Calculated properties

Task: estimate the PET-OMat-S (machine-learned potential) result for Fe3NiB2 (Fmm2).
Answer: formation energy -0.3 eV/atom

Q: What does r²SCAN give for Ru2PtNi (Pmmm)?
A: The formation energy is 0.1 eV/atom.

When InN (P63mc) is measured, the formation enthalpy is -4.8 kcal/mol (298 K).
Q: What does PBE give for InN (remark: doubtful: it includes the strain energy of another functional's geometry)?
A: The formation energy is 0.0 eV/atom.

Task: estimate the r²SCAN result for FeCoB2 (Pmn21) (remark: doubtful: it includes the strain energy of another functional's geometry).
Answer: formation energy -0.2 eV/atom

Q: What does SCAN give for a 2D slab of BiSbOS2 (remark: doubtful: it includes the strain energy of another functional's geometry)?
A: The formation energy is -0.6 eV/atom.

Task: estimate the SevenNet-l3i5+D3(BJ) (machine-learned potential) result for a sheet of HfO2 (P-3m1) (1 layer).
Answer: formation energy -3.3 eV/atom

Q: What does PBE+D3(BJ) give for Cu2InAlO4 (C2/m) (remark: doubtful: it includes the strain energy of another functional's geometry)?
A: The formation energy is -1.5 eV/atom.

In the lab, NiAl (Pm-3m) shows a formation enthalpy of -118 kJ/mol, or -0.609 eV/atom (ordered).
Q: What does LDA give for NiAl (R-3m)?
A: The formation energy is -0.4 eV/atom.

Q: What does PBEsol give for ZrTiSi2 (Pmc21)?
A: The formation energy is -0.9 eV/atom.

Task: estimate the PBEsol result for CuInW2O8 (C2/c).
Answer: formation energy -1.9 eV/atom

Task: estimate the PBE result for defect stannite ZnIn2Se4 (I-42m) (remark: doubtful: it includes the strain energy of another functional's geometry).
Answer: formation energy -0.6 eV/atom

Q: What does rev-vdW-DF2 give for Sn3GeC4 (Pm) (remark: doubtful: it includes the strain energy of another functional's geometry)?
A: The formation energy is 0.7 eV/atom.